Calculated properties

eta-Ti₃N₂ (at 20 GPa) was studied in HSE12, where its calculated band gap Eg equals 0.00 eV.
Within BEEF-vdW, Ca₄Cu₃AuGa₂ (space group Cm) ((001) plane strained biaxially by +2%) is found to have a DOS near EF (about ±0.2 eV) of 0.481 states/eV per atom, a strain-induced change in total energy of 4.162 meV per atom and a half-trace of the in-plane stress tensor (compression negative) of 1.575 GPa.
Within DFT-PBEsol, antifluorite dimagnesium carbide is found to have a calculated lowest direct band-gap energy E_dir of 1.476 eV.
Gd3C (space group Immm) was studied in DFT-PBEsol, where its DOS near EF (about ±0.2 eV) equals 1.079 states/eV per atom, its average electron speed at the Fermi level equals 2.506 10⁵ m/s, its spin polarization near EF equals -19.95 %, its Hill-averaged shear modulus GH equals 28.87 GPa, its Hill-averaged Young's modulus equals 72.58 GPa and its maximum local spin moment equals 7.083 μ_B.
Within DFT-r2SCAN, BaCaZnP2 (space group Cmc21) is found to have a lowest optical phonon frequency at Γ (imaginary shown as negative) of 67.17 cm^-1, a κl,avg (300 K) of 2.645 W/m·K and an isotropic average of the lattice thermal conductivity tensor at 300 K in the absence of isotopic disorder of 2.665 W/m·K.
Within MS-PBEl, TiMo₅ (space group Cmmm) is found to have a DOS near EF (about ±0.2 eV) of 0.455 states/eV per atom.
Within DFT-PBEsol, Li₂PtS₂ (space group Cmc2₁) (remark: without LO-TO splitting) is found to have a highest optical phonon frequency at Γ of 363 cm^-1.
Within rVV10, Cs₂PbSe₂O₈ (space group R-3m) is found to have a directionally averaged hole effective mass (harmonic mean) of 2.777 m₀.
Within DFT (LDA), scandium vanadate (space group Cmcm) (remark: doubtful: it includes the strain energy of another functional's geometry) is found to have a formation enthalpy of -3.21 eV per atom.
Pd₂In (space group P-1) was studied in DFT-r2SCAN, where its calculated band gap Eg equals 0.00 eV.
Ba₂OsH₆ (space group Fm-3m) was studied in DFT-PBEsol, where its formation enthalpy equals -0.59 eV per atom.
TiNbRu₂ (space group P4/mmm) (sheared by +3.6% between the [100] and [001] axes) was studied in AM05, where its DOS near EF (about ±0.2 eV) equals 0.995 states/eV per atom, its average electron speed at the Fermi level equals 3.276 10⁵ m/s, its strain-induced change in total energy equals 5.465 meV per atom and its shearing stress equals 3.247 GPa.